Calculated properties

We ran DFT-r2SCAN on MoSnO$_{3}$F$_{2}$ in P1, #1 and found that its calculated E$_{P}$ at the smallest direct gap is 0.32 eV. When BaSbSe2I in Cmcm (gap: HSE06, wavelength: 589, thickness: 500) is calculated with DFT-PBE, the calculated E$_{P}$ at the smallest direct gap is 0.00 eV. When K2Na2BeP2 in R-3m is calculated with r2SCAN+rVV10, the calculated E$_{P}$ at the smallest direct gap is 0.00 eV. We ran r2SCAN+rVV10 on cubic CsGeBr$_{3}$ and found that its calculated E$_{P}$ at the smallest direct gap is 11.25 eV and its calculated energy of the absorption threshold above the fundamental gap is 0.08 eV.